Computed values

We ran BEEF-vdW on the (100) surface plane of tetragonal Cd3 Se1 Te4 Zn2 (space group I4̄m2) (8.8 Å thick film) and found that its IP is 5.5 eV.
We ran HISS on the (112̄0) surface plane of rhombohedral N1 Rh1 Ti2 (space group R3̄m) (5.8 Å thick film) (remark: doubtful: it includes the strain energy of another functional's geometry) and found that its surface energy γ is 2.5 J/m2.
When the (100) surface plane of tetragonal Al1 Cu2 La1 Mg1 (space group I4̄m2) (4.1 Å thick film) is calculated with HSEsol (remark: doubtful), the electronic DOS in a window of about ±0.2 eV centered on the Fermi energy is 0.740 states/eV per atom.
We ran r2SCAN on monoclinic Cd1 Cl8 Hg1 K2 Pd1 (space group Cm) (remark: doubtful) and found that its direction-averaged hole mass mh (harmonic mean) is 4.335 mₑ.
We ran HSE03 on the (110) surface plane of cubic As1 Co1 Ni1 (space group F4̄3m) (5.7 Å thick film) and found that its theoretical band-gap energy is 0.0 eV.
We ran PBEsol on the (100) surface plane of tetragonal Ga1 Ni3 Pt4 (space group I4/mmm) (3.8 Å thick film) and found that its electronic DOS in a window of about ±0.2 eV centered on the Fermi energy is 1.312 states/eV per atom, its near-EF spin polarization is -58.09 % and its largest on-site spin moment is 0.845 μB.
When Ba2HfSe4 (space group I4/mmm) is calculated with r2SCAN, the V/N is 31 A^3/atom.
When hexagonal C1 Ni3 (space group P6₃22) is calculated with HSE06, the electronic DOS in a window of about ±0.4 eV centered on the Fermi energy is 0.391 states/eV per atom.